We ran transition-state theory on ωB97M-V//r2SCAN+rVV10 on the reaction Ru(tmm)(CO)3 → Ru(tmm)(CO)2* + CO (Ru(tmm)(CO)3 = tricarbonyl(trimethylenemethane)ruthenium) on amorphous SiO2 functionalized with 4.1 Si-CH3 groups per square nanometer (surface cell area 1.45 nm², p = 10 Pa) (remark: not checked against measurements; may include the release of crowding strain; one patch of a glass that a learned potential made; the slab may have a lower form) and found that its Ea,des of the gaseous product at 250 °C (Arrhenius) is 0.14 eV and its log10(k_des/s⁻¹) of the gaseous product at 250 °C is 12.2.